Formula, Space group, Functional, Mixing enthalpy with respect to Ama2 RbAlS2 and Ama2 RbAlSe2 [meV per atom]
Al2Rb2Se3S, Pm, DFT-PBEsol, -1.307